First-principles data

DFT-HSE06 predicts that fergusonite LuNbO<sub>4</sub> has a static relative permittivity of 20. When LuNbO4 (C2/c) is measured, the static permittivity is 17.4 (ceramic, microwave frequency (GHz)). DFT-HSE06 gives Si2BP (space group I-42d) a computed smallest direct band-gap energy E<sub>g</sub>,dir of 0.95 eV. DFT-HSE06 gives α-NbO2 (space group I41/a) a computed smallest direct band-gap energy E<sub>g</sub>,dir of 1.60 eV, a bandgap calculated with spin–orbit coupling (SOC) of 1.45 eV, a volumetric mass density of 5.94 g/cc and a formation energy with respect to competing phases of -11 meV atom⁻¹. As measured, it has a band gap of 0.88 eV and a density of 5.9 g/cm³ (single crystal, 293 K). DFT-HSE06 predicts that trigonal ordered AgGa<sub>0.5</sub>Al<sub>0.5</sub>O<sub>2</sub> (space group #164) has a computed smallest direct band-gap energy E<sub>g</sub>,dir of 3.84 eV, a volumetric mass density of 6.78 g/cc and a formation energy with respect to competing phases of 9 meV atom⁻¹. DFT-r2SCAN gives tetragonal Ca<sub>8</sub>La (space group #139) an elastic shear modulus of 10 GPa and an elastic modulus (E) of 24 GPa. r2SCAN+rVV10 predicts that tetragonal Ni<sub>6</sub>InTe<sub>2</sub> (space group #119) has a mean atomic volume of 16 Å³ per atom. r2SCAN+rVV10 gives rhombohedral ordered CdTe<sub>0.8</sub>S<sub>0.2</sub> (space group #160) a magnetic moment per atom of 0.0 Bohr magnetons per atom. DFT-r2SCAN gives monoclinic Mg<sub>5</sub>Cd<sub>2</sub>In<sub>5</sub> (space group #12) a bulk modulus B<sub>0</sub> of 47 GPa. DFT-r2SCAN gives monoclinic Pb<sub>2</sub>TeO<sub>5</sub> (space group #15) a computed energy gap of 2.7 eV. G₀W₀@r2SCAN predicts that monoclinic Ca<sub>2</sub>Zr<sub>3</sub>O<sub>8</sub> (space group #12) (start: r²SCAN) has a minimum direct gap from r²SCAN-based G₀W₀ of 6.25 eV and a G₀W₀/r²SCAN gap difference E<sub>g</sub>(direct) − E<sub>g</sub>(fundamental) of 0.10 eV. r2SCAN+rVV10 predicts that a (0 0 1)-oriented monoclinic PtCr<sub>2</sub>O<sub>8</sub> surface (space group #12) (spin-restricted) has a γ<sub>surf</sub> of 0.2 J m⁻². r2SCAN+rVV10 predicts that MgGeAs2 (space group I-42d) has an energy cost of the most favourable interchange of two atoms of different species of 1.24 eV. HSEsol gives triclinic K<sub>8</sub>Ag<sub>8</sub>YBi<sub>7</sub>Cl<sub>40</sub> (space group #2) a computed smallest direct band-gap energy E<sub>g</sub>,dir of 3.68 eV, a bandgap calculated with spin–orbit coupling (SOC) of 2.86 eV, a volumetric mass density of 3.51 g/cc and a formation energy with respect to competing phases of 17 meV atom⁻¹. DFT-r2SCAN predicts that MgAl<sub>2</sub>O<sub>4</sub> spinel (space group #227) has an energy separation to the next conduction band at the CBM of 2.89 eV, a minimum splitting between the top two valence bands near the VBM of 0.00 eV, a m<sub>h</sub>* along the lightest direction of 3.73 mₑ, a maximum eigenvalue of the hole effective-mass tensor of 3.73 mₑ, a depth of the highest opposite-spin valence state below the valence band maximum of 0.00 eV and an energy separation to the next band at the valence band maximum of 0.08 eV. RPBE predicts that a (0001)-oriented rhombohedral MgTi<sub>3</sub>Co<sub>4</sub> surface (space group #166) has a RPBE E<sub>ads</sub>(N<sub>2</sub>, molecular) of -0.91 eV. r2SCAN+rVV10 gives a (1 0 1)-oriented tetragonal Co<sub>2</sub>NbGa surface (space group #123) a workfunction of 3.9 eV.